Calculated properties

Task: estimate the rVV10 result for a two-dimensional crystal of Ge<sub>4</sub>NF<sub>4</sub>Cl (Cm, no. 8) (2 layers).
Answer: mean NN distance 1.995 angstrom, geometric thickness (center to center of the outermost atoms) 8.800 angstrom and average interlayer distance d 5.274 angstrom

Task: estimate the r²SCAN result for the ilmenite-type ZnTiO<sub>3</sub>(0001) surface (R-3, no. 148) (9.2 Å film).
Answer: mean NN distance 1.886 angstrom, film thickness measured between the outermost atomic centers 7.291 angstrom and shortest interatomic distance d<sub>min</sub> 1.849 angstrom